Q: What does r2SCAN+SOC give for tetragonal CuGaGe (space group P4/nmm)?
A: The density of states N(E) averaged over approximately EF ± 0.2 eV is 0.369 states/eV per atom.

Task: estimate the mBEEF result for orthorhombic Co2N (space group Pnnm) (under biaxial strain of +0.8% in the (001) plane).
Answer: density of states N(E) averaged over approximately EF ± 0.2 eV 0.735 states/eV per atom, energy relative to the unstrained structure 1.494 meV atom⁻¹ and average in-plane stress (tensile positive) 3.590 GPa

Task: estimate the r²SCAN result for hcp Au (space group P63/mmc).
Answer: density of states N(E) averaged over approximately EF ± 0.2 eV 0.284 states/eV per atom and Fermi velocity averaged over the Fermi surface 13.40 10⁵ m/s

Q: What does LDA give for Co7Al (space group Fm-3m) (-0.75% uniaxial strain along [001])?
A: The density of states N(E) averaged over approximately EF ± 0.2 eV is 1.474 states/eV per atom, the spin polarization around the Fermi energy is -56.92 % and the largest on-site spin moment is 1.415 μB.

Q: What does PBEsol give for orthorhombic Y2PtCu (space group Amm2)?
A: The density of states N(E) averaged over approximately EF ± 0.2 eV is 0.622 states/eV per atom, the Fermi velocity averaged over the Fermi surface is 4.156 10⁵ m/s, the Voigt–Reuss–Hill shear modulus is 30.45 GPa, the Young's modulus E in the Hill approximation is 82.38 GPa, the νH is 0.353 and the longitudinal sound velocity vl (polycrystalline) is 3.960 km/s.

Task: estimate the rSCAN result for tetragonal IrCuPt4 (space group I422).
Answer: density of states N(E) averaged over approximately EF ± 0.2 eV 1.125 states/eV per atom

Task: estimate the optB88-vdW result for tetragonal NiFe2ZnN (space group P4/mmm).
Answer: density of states N(E) averaged over approximately EF ± 0.2 eV 0.767 states/eV per atom, spin polarization around the Fermi energy -23.31 % and largest on-site spin moment 1.930 μB

Task: estimate the vdW-DF2 result for cubic IrPdMg2 (space group Fm-3m).
Answer: density of states N(E) averaged over approximately EF ± 0.2 eV 0.372 states/eV per atom, Fermi velocity averaged over the Fermi surface 7.200 10⁵ m/s, polarization-averaged intraband plasma energy 5.972 eV and product of resistivity and electron mean free path, averaged over directions 11.24 10⁻¹⁶ Ω m²

Task: estimate the BLYP result for Sr2PtNi3 (space group R-3m).
Answer: density of states N(E) averaged over approximately EF ± 0.2 eV 0.800 states/eV per atom

Task: estimate the PBEsol+SOC result for tetragonal Ca2PtInN (space group P4/mmm).
Answer: density of states N(E) averaged over approximately EF ± 0.2 eV 0.661 states/eV per atom

Q: What does PBEsol give for cubic Ca2NiPd (space group Fm-3m) (same cell size and shape as Ca2PtPd)?
A: The density of states N(E) averaged over approximately EF ± 0.2 eV is 0.431 states/eV per atom.

Q: What does SCAN give for SrPdPt2O6 (space group Cmmm) (+4.5% biaxial strain in the (100) plane)?
A: The density of states N(E) averaged over approximately EF ± 0.2 eV is 0.215 states/eV per atom.

Q: What does LDA give for ζ′-Au5Sn?
A: The density of states N(E) averaged over approximately EF ± 0.2 eV is 0.264 states/eV per atom.

Task: estimate the SCAN result for orthorhombic PdAu3 (space group Pmm2) (remark: doubtful).
Answer: density of states N(E) averaged over approximately EF ± 0.2 eV 0.352 states/eV per atom and Fermi velocity averaged over the Fermi surface 8.488 10⁵ m/s

Q: What does rSCAN give for cubic ScZrRuFe (space group F-43m)?
A: The density of states N(E) averaged over approximately EF ± 0.2 eV is 0.524 states/eV per atom and the Fermi velocity averaged over the Fermi surface is 5.354 10⁵ m/s.

Q: What does HSE06 give for tetragonal LaPtGaN (space group P4/nmm)?
A: The density of states N(E) averaged over approximately EF ± 0.2 eV is 0.237 states/eV per atom.

Q: What does r2SCAN-L give for NiSiP (space group F-43m)?
A: The density of states N(E) averaged over approximately EF ± 0.2 eV is 0.536 states/eV per atom and the Fermi velocity averaged over the Fermi surface is 5.605 10⁵ m/s.

Q: What does rev-vdW-DF2 give for cubic ordered Zr3In0.5Ga0.5 (space group Pm-3)?
A: The density of states N(E) averaged over approximately EF ± 0.2 eV is 1.162 states/eV per atom.

Q: What does r2SCAN+SOC give for L12 Fe3Ga (space group Pm-3m)?
A: The density of states N(E) averaged over approximately EF ± 0.2 eV is 0.401 states/eV per atom, the largest on-site spin moment is 2.552 μB and the largest absolute orbital contribution to an atom's magnetic moment is 0.048 μB.
Experiment gives Fe3Ga (Fm-3m) an ordered moment of 2.18 μB (for Fe, 298 K, site D).

Q: What does HSE06 give for Y2ZnNi3 (space group R-3m)?
A: The density of states N(E) averaged over approximately EF ± 0.2 eV is 0.449 states/eV per atom, the Voigt–Reuss–Hill shear modulus is 37.71 GPa, the Young's modulus E in the Hill approximation is 100.8 GPa, the second-order elastic constant C11 is 172.2 GPa, the second-order elastic constant C12 is 50.51 GPa and the second-order elastic constant C13 is 74.29 GPa.

Task: estimate the PBEsol result for CdHg2Cu2Te5 (space group R3m).
Answer: density of states N(E) averaged over approximately EF ± 0.2 eV 0.485 states/eV per atom

Task: estimate the PBEsol result for CsCl-type PdAl (under biaxial strain of +2.4% in the (001) plane, other dimensions fixed).
Answer: density of states N(E) averaged over approximately EF ± 0.2 eV 0.326 states/eV per atom, Fermi velocity averaged over the Fermi surface 10.33 10⁵ m/s, energy relative to the unstrained structure 16.47 meV atom⁻¹ and average in-plane stress (tensile positive) 7.480 GPa

Q: What does LDA give for tetragonal CaAuHg3 (space group I4mm)?
A: The density of states N(E) averaged over approximately EF ± 0.2 eV is 0.454 states/eV per atom.

Task: estimate the OFR2 result for tetragonal YGe2 (space group I4/mmm).
Answer: density of states N(E) averaged over approximately EF ± 0.2 eV 0.349 states/eV per atom and Fermi velocity averaged over the Fermi surface 7.833 10⁵ m/s